DFT results

Crystal & Symmetry & System & Theory & Remark & Formation energy from the elements [eV per atom] \\
\hline
In$_2$PAs & P$\bar{4}$m2 & - & rSCAN & - & -0.37 \\
AlGaN$_2$ & P3m1 & ordering with P3m1 symmetry, 17% of pairs unlike & PBE+D3 & doubtful: it includes the strain energy of another functional's geometry & -1.02 \\
Cs2NaBr3 & P-3m1 & - & DFT-PBEsol & - & -1.79 \\
InAg$_2$ & P6$_3$/mmc & - & optB88-vdW & doubtful: it includes the strain energy of another functional's geometry & 0.01 \\
NbHfO4 & P21/m, no. 11 & - & DFT-PBEsol & doubtful: it includes the strain energy of another functional's geometry & -3.00 \\
MoWO$_5$ & I4mm & - & DFT-PBEsol & - & -1.92 \\
L21 Zn$_2$CuAu & - & - & DFT-PBE & - & -0.15 \\
Si3CGe2 & P3m1 & - & DFT-PBEsol & - & 0.32 \\